[r2SCAN+U] delafossite CuAlO2 (No. 166), temperature: 300, grain: 20: lattice thermal conductivity along the most conductive direction at 300 K (BTE, r2SCAN+U) = 67.11 W/m·K, directionally averaged isotopically pure lattice thermal conductivity κ_lat at 300 K from the Boltzmann transport equation with r²SCAN+U = 60.06 W/m·K, four-phonon scattering fraction for heat-carrying modes at 300 K from the Boltzmann transport equation with r2SCAN+U = 11.2 %, Λ50 (r2SCAN+U phonon BTE, 300 K) = 67.2 nm, κph,a (300 K, r2SCAN+U BTE) = 55.24 W/m·K, r2SCAN+U phonon thermal conductivity in the b direction at 300 K from the Boltzmann transport equation = 55.24 W/m·K [expt.: thermal conductivity = 3.5 W/(m K) (delafossite, 298 K)]
[r2SCAN+U] tetragonal Be1 O4 W1 (No. 141), temperature: 300, grain: 20: lattice thermal conductivity along the most conductive direction at 300 K (BTE, r2SCAN+U) = 24.24 W/m·K, directionally averaged isotopically pure lattice thermal conductivity κ_lat at 300 K from the Boltzmann transport equation with r²SCAN+U = 23.04 W/m·K, four-phonon scattering fraction for heat-carrying modes at 300 K from the Boltzmann transport equation with r2SCAN+U = 2.5 %, Λ50 (r2SCAN+U phonon BTE, 300 K) = 89.9 nm, κph,a (300 K, r2SCAN+U BTE) = 24.24 W/m·K, r2SCAN+U phonon thermal conductivity in the b direction at 300 K from the Boltzmann transport equation = 24.24 W/m·K
[r2SCAN+U] FeAl3O6 (R3), temperature: 300, grain: 20 (remark: without scattering by spins): lattice thermal conductivity along the most conductive direction at 300 K (BTE, r2SCAN+U) = 18.94 W/m·K, directionally averaged isotopically pure lattice thermal conductivity κ_lat at 300 K from the Boltzmann transport equation with r²SCAN+U = 18.55 W/m·K, κph,a (300 K, r2SCAN+U BTE) = 18.28 W/m·K, r2SCAN+U phonon thermal conductivity in the b direction at 300 K from the Boltzmann transport equation = 18.28 W/m·K, lattice thermal conductivity along the c axis at 300 K (BTE, r2SCAN+U) = 18.94 W/m·K
[r2SCAN+U] KCoPt2O6 (P-31m), temperature: 300: lattice thermal conductivity along the most conductive direction at 300 K (BTE, r2SCAN+U) = 30.67 W/m·K, directionally averaged isotopically pure lattice thermal conductivity κ_lat at 300 K from the Boltzmann transport equation with r²SCAN+U = 21.06 W/m·K, four-phonon scattering fraction for heat-carrying modes at 300 K from the Boltzmann transport equation with r2SCAN+U = 10.0 %, Λ50 (r2SCAN+U phonon BTE, 300 K) = 68.9 nm, κph,a (300 K, r2SCAN+U BTE) = 30.67 W/m·K, r2SCAN+U phonon thermal conductivity in the b direction at 300 K from the Boltzmann transport equation = 30.67 W/m·K
[r2SCAN+U] Ni2TaBO6 (Pnma), temperature: 300 (remark: without scattering by spins): lattice thermal conductivity along the most conductive direction at 300 K (BTE, r2SCAN+U) = 9.67 W/m·K, directionally averaged isotopically pure lattice thermal conductivity κ_lat at 300 K from the Boltzmann transport equation with r²SCAN+U = 8.83 W/m·K, κph,a (300 K, r2SCAN+U BTE) = 9.67 W/m·K, r2SCAN+U phonon thermal conductivity in the b direction at 300 K from the Boltzmann transport equation = 8.62 W/m·K, lattice thermal conductivity along the c axis at 300 K (BTE, r2SCAN+U) = 7.87 W/m·K
[r2SCAN+U] orthorhombic O6 Pt2 Ti1 (No. 60), temperature: 300: lattice thermal conductivity along the most conductive direction at 300 K (BTE, r2SCAN+U) = 33.03 W/m·K, directionally averaged isotopically pure lattice thermal conductivity κ_lat at 300 K from the Boltzmann transport equation with r²SCAN+U = 27.88 W/m·K, four-phonon scattering fraction for heat-carrying modes at 300 K from the Boltzmann transport equation with r2SCAN+U = 2.2 %, Λ50 (r2SCAN+U phonon BTE, 300 K) = 138.7 nm, κph,a (300 K, r2SCAN+U BTE) = 28.23 W/m·K, r2SCAN+U phonon thermal conductivity in the b direction at 300 K from the Boltzmann transport equation = 21.39 W/m·K
[r2SCAN+U] orthorhombic Ge1 O4 Ti1 (No. 65), temperature: 300: lattice thermal conductivity along the most conductive direction at 300 K (BTE, r2SCAN+U) = 32.09 W/m·K, directionally averaged isotopically pure lattice thermal conductivity κ_lat at 300 K from the Boltzmann transport equation with r²SCAN+U = 22.66 W/m·K, four-phonon scattering fraction for heat-carrying modes at 300 K from the Boltzmann transport equation with r2SCAN+U = 4.7 %, Λ50 (r2SCAN+U phonon BTE, 300 K) = 29.9 nm, κph,a (300 K, r2SCAN+U BTE) = 18.90 W/m·K, r2SCAN+U phonon thermal conductivity in the b direction at 300 K from the Boltzmann transport equation = 15.80 W/m·K
[r2SCAN+U] triclinic Cu2 La2 O5 (No. 2), temperature: 300 (remark: without scattering by spins): lattice thermal conductivity along the most conductive direction at 300 K (BTE, r2SCAN+U) = 2.34 W/m·K, directionally averaged isotopically pure lattice thermal conductivity κ_lat at 300 K from the Boltzmann transport equation with r²SCAN+U = 1.99 W/m·K, κph,a (300 K, r2SCAN+U BTE) = 1.93 W/m·K, r2SCAN+U phonon thermal conductivity in the b direction at 300 K from the Boltzmann transport equation = 2.29 W/m·K, lattice thermal conductivity along the c axis at 300 K (BTE, r2SCAN+U) = 1.78 W/m·K
[r2SCAN+U] monoclinic Mn1 O6 V2 (No. 12), temperature: 300 (remark: without scattering by spins): lattice thermal conductivity along the most conductive direction at 300 K (BTE, r2SCAN+U) = 4.63 W/m·K, directionally averaged isotopically pure lattice thermal conductivity κ_lat at 300 K from the Boltzmann transport equation with r²SCAN+U = 3.15 W/m·K, κph,a (300 K, r2SCAN+U BTE) = 2.29 W/m·K, r2SCAN+U phonon thermal conductivity in the b direction at 300 K from the Boltzmann transport equation = 4.63 W/m·K, lattice thermal conductivity along the c axis at 300 K (BTE, r2SCAN+U) = 2.83 W/m·K
[r2SCAN+U] orthorhombic WO2 (Pnma), temperature: 300, grain: 50: lattice thermal conductivity along the most conductive direction at 300 K (BTE, r2SCAN+U) = 33.01 W/m·K, directionally averaged isotopically pure lattice thermal conductivity κ_lat at 300 K from the Boltzmann transport equation with r²SCAN+U = 28.10 W/m·K, four-phonon scattering fraction for heat-carrying modes at 300 K from the Boltzmann transport equation with r2SCAN+U = 1.5 %, Λ50 (r2SCAN+U phonon BTE, 300 K) = 151.7 nm, κph,a (300 K, r2SCAN+U BTE) = 33.01 W/m·K, r2SCAN+U phonon thermal conductivity in the b direction at 300 K from the Boltzmann transport equation = 29.30 W/m·K
[r2SCAN+U] monoclinic Fe1 O6 V2 (No. 15), temperature: 300 (remark: without scattering by spins): lattice thermal conductivity along the most conductive direction at 300 K (BTE, r2SCAN+U) = 3.37 W/m·K, directionally averaged isotopically pure lattice thermal conductivity κ_lat at 300 K from the Boltzmann transport equation with r²SCAN+U = 2.48 W/m·K, κph,a (300 K, r2SCAN+U BTE) = 3.36 W/m·K, r2SCAN+U phonon thermal conductivity in the b direction at 300 K from the Boltzmann transport equation = 2.13 W/m·K, lattice thermal conductivity along the c axis at 300 K (BTE, r2SCAN+U) = 2.17 W/m·K
[r2SCAN+U+rVV10] NiGeO3 (R-3), temperature: 300 (remark: without scattering by spins): lattice thermal conductivity along the most conductive direction at 300 K (BTE, r2SCAN+U) = 20.63 W/m·K, directionally averaged isotopically pure lattice thermal conductivity κ_lat at 300 K from the Boltzmann transport equation with r²SCAN+U = 20.31 W/m·K, κph,a (300 K, r2SCAN+U BTE) = 20.63 W/m·K, r2SCAN+U phonon thermal conductivity in the b direction at 300 K from the Boltzmann transport equation = 20.63 W/m·K, lattice thermal conductivity along the c axis at 300 K (BTE, r2SCAN+U) = 18.16 W/m·K
[r2SCAN+U] monoclinic Cu6 Lu1 O22 Ta7 (No. 5), temperature: 300: lattice thermal conductivity along the most conductive direction at 300 K (BTE, r2SCAN+U) = 2.25 W/m·K, directionally averaged isotopically pure lattice thermal conductivity κ_lat at 300 K from the Boltzmann transport equation with r²SCAN+U = 1.99 W/m·K, four-phonon scattering fraction for heat-carrying modes at 300 K from the Boltzmann transport equation with r2SCAN+U = 15.3 %, Λ50 (r2SCAN+U phonon BTE, 300 K) = 3.7 nm, κph,a (300 K, r2SCAN+U BTE) = 2.11 W/m·K, r2SCAN+U phonon thermal conductivity in the b direction at 300 K from the Boltzmann transport equation = 2.25 W/m·K
[r2SCAN+U] tetragonal Cu2 O4 Zn1 (No. 141), temperature: 300: lattice thermal conductivity along the most conductive direction at 300 K (BTE, r2SCAN+U) = 32.76 W/m·K, directionally averaged isotopically pure lattice thermal conductivity κ_lat at 300 K from the Boltzmann transport equation with r²SCAN+U = 25.26 W/m·K, four-phonon scattering fraction for heat-carrying modes at 300 K from the Boltzmann transport equation with r2SCAN+U = 7.2 %, Λ50 (r2SCAN+U phonon BTE, 300 K) = 46.7 nm, κph,a (300 K, r2SCAN+U BTE) = 32.76 W/m·K, r2SCAN+U phonon thermal conductivity in the b direction at 300 K from the Boltzmann transport equation = 32.76 W/m·K
[r2SCAN+U] hexagonal Cu6 K4 O5 (No. 190), temperature: 300: lattice thermal conductivity along the most conductive direction at 300 K (BTE, r2SCAN+U) = 0.81 W/m·K, directionally averaged isotopically pure lattice thermal conductivity κ_lat at 300 K from the Boltzmann transport equation with r²SCAN+U = 0.58 W/m·K, four-phonon scattering fraction for heat-carrying modes at 300 K from the Boltzmann transport equation with r2SCAN+U = 25.0 %, Λ50 (r2SCAN+U phonon BTE, 300 K) = 4.3 nm, κph,a (300 K, r2SCAN+U BTE) = 0.46 W/m·K, r2SCAN+U phonon thermal conductivity in the b direction at 300 K from the Boltzmann transport equation = 0.46 W/m·K
[r2SCAN+U] rhombohedral C2 Cr1 Li1 O6 (No. 148), temperature: 300 (remark: without scattering by spins): lattice thermal conductivity along the most conductive direction at 300 K (BTE, r2SCAN+U) = 13.58 W/m·K, directionally averaged isotopically pure lattice thermal conductivity κ_lat at 300 K from the Boltzmann transport equation with r²SCAN+U = 10.57 W/m·K, κph,a (300 K, r2SCAN+U BTE) = 13.58 W/m·K, r2SCAN+U phonon thermal conductivity in the b direction at 300 K from the Boltzmann transport equation = 13.58 W/m·K, lattice thermal conductivity along the c axis at 300 K (BTE, r2SCAN+U) = 4.30 W/m·K
[r2SCAN+U] monoclinic F10 Mn2 V3 (No. 12), temperature: 300 (remark: without scattering by spins): lattice thermal conductivity along the most conductive direction at 300 K (BTE, r2SCAN+U) = 8.90 W/m·K, directionally averaged isotopically pure lattice thermal conductivity κ_lat at 300 K from the Boltzmann transport equation with r²SCAN+U = 5.65 W/m·K, κph,a (300 K, r2SCAN+U BTE) = 4.09 W/m·K, r2SCAN+U phonon thermal conductivity in the b direction at 300 K from the Boltzmann transport equation = 8.90 W/m·K, lattice thermal conductivity along the c axis at 300 K (BTE, r2SCAN+U) = 4.12 W/m·K
[r2SCAN+U] monoclinic O8 W3 (No. 4), temperature: 300 (remark: without scattering by spins): lattice thermal conductivity along the most conductive direction at 300 K (BTE, r2SCAN+U) = 0.86 W/m·K, directionally averaged isotopically pure lattice thermal conductivity κ_lat at 300 K from the Boltzmann transport equation with r²SCAN+U = 0.84 W/m·K, κph,a (300 K, r2SCAN+U BTE) = 0.84 W/m·K, r2SCAN+U phonon thermal conductivity in the b direction at 300 K from the Boltzmann transport equation = 0.86 W/m·K, lattice thermal conductivity along the c axis at 300 K (BTE, r2SCAN+U) = 0.82 W/m·K
[r2SCAN+U] W2O5 (Pba2), temperature: 300 (remark: without scattering by spins): lattice thermal conductivity along the most conductive direction at 300 K (BTE, r2SCAN+U) = 14.98 W/m·K, directionally averaged isotopically pure lattice thermal conductivity κ_lat at 300 K from the Boltzmann transport equation with r²SCAN+U = 13.13 W/m·K, κph,a (300 K, r2SCAN+U BTE) = 12.31 W/m·K, r2SCAN+U phonon thermal conductivity in the b direction at 300 K from the Boltzmann transport equation = 11.92 W/m·K, lattice thermal conductivity along the c axis at 300 K (BTE, r2SCAN+U) = 14.98 W/m·K
[r2SCAN+U] paramelaconite (Cu4O3), temperature: 300, grain: 50 (remark: without scattering by spins): lattice thermal conductivity along the most conductive direction at 300 K (BTE, r2SCAN+U) = 15.95 W/m·K, directionally averaged isotopically pure lattice thermal conductivity κ_lat at 300 K from the Boltzmann transport equation with r²SCAN+U = 14.48 W/m·K, κph,a (300 K, r2SCAN+U BTE) = 15.95 W/m·K, r2SCAN+U phonon thermal conductivity in the b direction at 300 K from the Boltzmann transport equation = 15.95 W/m·K, lattice thermal conductivity along the c axis at 300 K (BTE, r2SCAN+U) = 10.24 W/m·K
[r2SCAN+U] NiCoO2 (P4/mmm), temperature: 300, grain: 20 (remark: without scattering by spins): lattice thermal conductivity along the most conductive direction at 300 K (BTE, r2SCAN+U) = 30.71 W/m·K, directionally averaged isotopically pure lattice thermal conductivity κ_lat at 300 K from the Boltzmann transport equation with r²SCAN+U = 28.29 W/m·K, κph,a (300 K, r2SCAN+U BTE) = 29.79 W/m·K, r2SCAN+U phonon thermal conductivity in the b direction at 300 K from the Boltzmann transport equation = 25.94 W/m·K, lattice thermal conductivity along the c axis at 300 K (BTE, r2SCAN+U) = 27.82 W/m·K
[r2SCAN+U] rhombohedral Al2 Mg1 O6 Ti1 (No. 146), temperature: 300: lattice thermal conductivity along the most conductive direction at 300 K (BTE, r2SCAN+U) = 15.40 W/m·K, directionally averaged isotopically pure lattice thermal conductivity κ_lat at 300 K from the Boltzmann transport equation with r²SCAN+U = 14.74 W/m·K, four-phonon scattering fraction for heat-carrying modes at 300 K from the Boltzmann transport equation with r2SCAN+U = 3.3 %, Λ50 (r2SCAN+U phonon BTE, 300 K) = 44.1 nm, κph,a (300 K, r2SCAN+U BTE) = 14.25 W/m·K, r2SCAN+U phonon thermal conductivity in the b direction at 300 K from the Boltzmann transport equation = 14.25 W/m·K
[r2SCAN+U] RaNiO3 (P63/mmc), temperature: 300: lattice thermal conductivity along the most conductive direction at 300 K (BTE, r2SCAN+U) = 57.17 W/m·K, directionally averaged isotopically pure lattice thermal conductivity κ_lat at 300 K from the Boltzmann transport equation with r²SCAN+U = 22.90 W/m·K, four-phonon scattering fraction for heat-carrying modes at 300 K from the Boltzmann transport equation with r2SCAN+U = 13.3 %, Λ50 (r2SCAN+U phonon BTE, 300 K) = 40.1 nm, κph,a (300 K, r2SCAN+U BTE) = 3.46 W/m·K, r2SCAN+U phonon thermal conductivity in the b direction at 300 K from the Boltzmann transport equation = 3.46 W/m·K
[r2SCAN+U] cubic Cu3 Mo1 O6 (No. 205), temperature: 300 (remark: without scattering by spins): lattice thermal conductivity along the most conductive direction at 300 K (BTE, r2SCAN+U) = 1.63 W/m·K, directionally averaged isotopically pure lattice thermal conductivity κ_lat at 300 K from the Boltzmann transport equation with r²SCAN+U = 1.64 W/m·K, κph,a (300 K, r2SCAN+U BTE) = 1.63 W/m·K, r2SCAN+U phonon thermal conductivity in the b direction at 300 K from the Boltzmann transport equation = 1.63 W/m·K, lattice thermal conductivity along the c axis at 300 K (BTE, r2SCAN+U) = 1.63 W/m·K